DFT results

Within r2SCAN meta-GGA, an O atom (bonded to 2 In and 1 Ga; 2.99 Å from the defect) at an O vacancy holding one H (charge +1; as H on metal; the missing O was bonded to 1 In, 1 Ga and 2 Zn; nearest metals Zn at 1.6 Å, In at 2.0 Å, Ga at 2.5 Å, Zn at 3.1 Å and Zn at 3.3 Å) in amorphous In-Ga-Zn oxide (In:Ga:Zn = 1:1:2) (remark: such values missed their lab check; a learned potential made the glass; includes a lasting rearrangement of the glass) is found to have an oxygen-17 quadrupolar coupling C_Q of 4.91 MHz and an asymmetry parameter of the nuclear quadrupole interaction of 0.54. Within HSE06 on r2SCAN geometries, an O atom (bonded to 1 In, 1 Ga and 1 Zn; 3.08 Å from the defect) at an O vacancy holding two H (charge 0; as two H on metals; the missing O was bonded to 2 In, 1 Ga and 1 Zn; nearest metals Ga at 2.1 Å, In at 2.2 Å, Zn at 2.3 Å, In at 2.5 Å and Zn at 3.2 Å) in non-crystalline InGaZnO₄ (remark: such values missed their lab check; a learned potential made the glass) is found to have an oxygen-17 quadrupolar coupling C_Q of 6.14 MHz. Within HSE06 on r2SCAN geometries, an O atom (bonded to 1 Ga and 3 Zn; 3.72 Å from the defect) at interstitial H (charge +1; as a hydroxyl; nearest metals Ga at 2.4 Å, Zn at 2.5 Å, Zn at 2.6 Å, Zn at 3.1 Å and Ga at 3.2 Å) in a-In–Ga–Zn–O with cation ratio In:Ga:Zn = 5:1:3 (remark: such values missed their lab check; a learned potential made the glass; includes a lasting rearrangement of the glass) is found to have an oxygen-17 quadrupolar coupling C_Q of 1.51 MHz. Within LAK on r2SCAN geometries, an O atom (bonded to 1 In, 1 Ga and 1 Zn; 3.06 Å from the defect) at interstitial H (charge +1; as a hydroxyl; nearest metals Zn at 2.4 Å, Ga at 2.5 Å, In at 2.6 Å, In at 2.9 Å and Ga at 3.0 Å) in a-In–Ga–Zn–O with cation ratio In:Ga:Zn = 3:2:1 (remark: such values missed their lab check; a learned potential made the glass) is found to have an oxygen-17 quadrupolar coupling C_Q of 4.85 MHz. Within r2SCAN meta-GGA, an O atom (neighbours Ga at 1.81 Å (which has 4 O), Ga at 1.83 Å (4 O), In at 2.41 Å (5 O); 3.91 Å from the defect) at an O vacancy holding two H (charge 0; as two H on metals; the missing O was bonded to 2 In, 1 Ga and 1 Zn; nearest metals In at 1.8 Å, Ga at 2.1 Å, Zn at 2.4 Å, In at 2.4 Å and In at 3.4 Å) in a-In–Ga–Zn–O with cation ratio In:Ga:Zn = 2:3:1 (remark: such values missed their lab check; a learned potential made the glass) is found to have an oxygen-17 quadrupolar coupling C_Q of 4.88 MHz and an asymmetry parameter of the nuclear quadrupole interaction of 0.64. Within r2SCAN with semicore states, an O atom (bonded to 2 In and 2 Ga at 1.88 to 2.40 Å) in amorphous In-Ga-Zn oxide (In:Ga:Zn = 2:2:1) (defect-free, quenched sample 4) (remark: such values missed their lab check; a learned potential made the glass; the sign means little, as η is near 1) is found to have an oxygen-17 quadrupolar coupling C_Q of 1.36 MHz. An O atom (bonded to 2 In and 1 Ga; 3.13 Å from the defect) at interstitial H (charge +1; as a hydroxyl; nearest metals Ga at 2.3 Å, In at 2.5 Å, In at 2.5 Å, Ga at 2.7 Å and Ga at 2.9 Å) in amorphous In-Ga oxide (In:Ga = 1:2) was studied in HSE06 on r2SCAN geometries (remark: such values missed their lab check; a learned potential made the glass; the sign means little, as η is near 1), where its oxygen-17 quadrupolar coupling C_Q equals 5.11 MHz. An O atom (bonded to 1 In, 1 Ga and 1 Zn; 3.38 Å from the defect) at an O vacancy holding one H (charge +1; as H on metal; the missing O was bonded to 3 In and 1 Zn; nearest metals Zn at 1.9 Å, In at 2.1 Å, In at 2.5 Å, In at 2.6 Å and Zn at 3.5 Å) in amorphous In-Ga-Zn oxide (In:Ga:Zn = 2:1:1) was studied in HSE06 on r2SCAN geometries (remark: such values missed their lab check; a learned potential made the glass), where its oxygen-17 quadrupolar coupling C_Q equals 5.72 MHz. Within LAK on r2SCAN geometries, an O atom (bonded to 2 Ga and 1 Zn; 3.02 Å from the defect) at an O vacancy holding two H (charge +2; as one H on metal and a hydroxyl; the missing O was bonded to 2 Ga and 1 Zn; nearest metals Ga at 1.9 Å, Ga at 2.0 Å, Zn at 2.9 Å, Ga at 3.3 Å and Ga at 3.3 Å) in a-In–Ga–Zn–O with cation ratio In:Ga:Zn = 1:3:2 (remark: such values missed their lab check; a learned potential made the glass) is found to have an oxygen-17 quadrupolar coupling C_Q of 4.93 MHz. An O atom (bonded to 1 In and 3 Zn; 2.15 Å from the defect) at an O vacancy holding two H (charge +2; as one H on metal and a hydroxyl; the missing O was bonded to 3 In and 1 Zn; nearest metals Zn at 2.1 Å, In at 2.1 Å, In at 2.2 Å, In at 2.7 Å and Zn at 2.8 Å) in amorphous In-Zn-O with In:Zn = 1:3 was studied in LAK on r2SCAN geometries (remark: such values missed their lab check; a learned potential made the glass), where its oxygen-17 quadrupolar coupling C_Q equals 4.46 MHz. Within HSE06 on r2SCAN geometries, an O atom (bonded to 3 In; 2.97 Å from the defect) at an O vacancy (charge +2; the missing O was bonded to 4 In; nearest metals In at 2.3 Å, In at 2.5 Å, In at 2.5 Å, In at 2.6 Å and In at 3.1 Å) in non-crystalline In₂O₃ (remark: such values missed their lab check; a learned potential made the glass) is found to have an oxygen-17 quadrupolar coupling C_Q of 6.40 MHz. An O atom (bonded to 3 In and 1 Ga; 2.66 Å from the defect) at an O vacancy holding one H (charge +1; as H on metal; the missing O was bonded to 1 In and 3 Ga; nearest metals Ga at 1.8 Å, In at 2.0 Å, Ga at 2.5 Å, Ga at 2.7 Å and Ga at 3.0 Å) in amorphous In-Ga oxide (In:Ga = 1:1) was studied in LAK on r2SCAN geometries (remark: such values missed their lab check; a learned potential made the glass), where its oxygen-17 quadrupolar coupling C_Q equals 2.33 MHz. Within HSE06 on r2SCAN geometries, an O atom (bonded to 1 In, 1 Ga and 2 Zn; to 1 In, 1 Ga and 3 Zn without the defect; 3.38 Å from the defect) at an O vacancy (charge 0; the missing O was bonded to 1 In and 2 Ga; nearest metals Ga at 1.6 Å, Ga at 1.6 Å, In at 2.7 Å, Ga at 3.2 Å and Zn at 3.3 Å) in amorphous In-Ga-Zn oxide (In:Ga:Zn = 2:1:2) (remark: such values missed their lab check; a learned potential made the glass) is found to have an oxygen-17 quadrupolar coupling C_Q of 2.79 MHz. Within r2SCAN meta-GGA, an O atom (bonded to 1 In, 1 Ga and 1 Zn; to 2 In, 1 Ga and 1 Zn without the defect; 2.30 Å from the defect) at an O vacancy (charge +2; the missing O was bonded to 1 In, 1 Ga and 2 Zn; nearest metals Zn at 2.1 Å, In at 2.5 Å, Ga at 2.6 Å, Zn at 2.7 Å and Zn at 3.5 Å) in a-In–Ga–Zn–O with cation ratio In:Ga:Zn = 4:2:3 (remark: such values missed their lab check; a learned potential made the glass; includes a lasting rearrangement of the glass) is found to have an oxygen-17 quadrupolar coupling C_Q of 2.83 MHz and an asymmetry parameter of the nuclear quadrupole interaction of 0.55. An O atom (bonded to 2 Ga and 2 Zn; 2.78 Å from the defect) at interstitial H (charge -1; as a hydroxyl; nearest metals Zn at 2.5 Å, Zn at 2.6 Å, Zn at 2.7 Å, Ga at 2.8 Å and Ga at 2.8 Å) in a-In–Ga–Zn–O with cation ratio In:Ga:Zn = 1:3:6 was studied in r2SCAN meta-GGA (remark: such values missed their lab check; a learned potential made the glass; metals trap two of the electrons, and in HSE06 such forms are almost never as stable as charge +1), where its oxygen-17 quadrupolar coupling C_Q equals -2.97 MHz and its asymmetry parameter of the nuclear quadrupole interaction equals 0.84. Within r2SCAN meta-GGA, an O atom (bonded to 1 In and 2 Ga at 1.86 to 2.14 Å) in amorphous In-Ga-O with In:Ga = 3:1 (defect-free, quenched sample 2) (remark: such values missed their lab check; a learned potential made the glass) is found to have an oxygen-17 quadrupolar coupling C_Q of 6.43 MHz and an asymmetry parameter of the nuclear quadrupole interaction of 0.49. An O atom (bonded to 2 In and 2 Zn; 2.42 Å from the defect) at an O vacancy holding two H (charge +2; as one H on metal and a hydroxyl; the missing O was bonded to 1 In and 3 Zn; nearest metals Zn at 1.8 Å, In at 2.0 Å, Zn at 2.4 Å, Zn at 2.4 Å and In at 3.6 Å) in a-In–Ga–Zn–O with cation ratio In:Ga:Zn = 5:1:6 was studied in HSE06 on r2SCAN geometries (remark: such values missed their lab check; a learned potential made the glass; includes a lasting rearrangement of the glass), where its oxygen-17 quadrupolar coupling C_Q equals -3.22 MHz.